First-principles data

In3GaSe4 (P3m1), P substituting for Se (site 1 of 4), 1 in 16 / PBEsol+D3 (remark: doubtful: it includes the strain energy of another functional's geometry) / substitution energy 1.6 eV
diamond-cubic Ge (Fd-3m), Si substituting for Ge, 1 in 54 / r2SCAN0 / computed widest gap near the Fermi level 1.396 eV / computed gap between filled and empty levels 1.396 eV
(010) AuCuSb surface (Pmm2), 14.7 Å film / r2SCAN+SOC (remark: doubtful: it includes the strain energy of another functional's geometry) / surface energy 0.6 J/m2
(010) germanium(IV) selenide surface (Fdd2), 16.1 Å film / r2SCAN / ionization energy 6.0 eV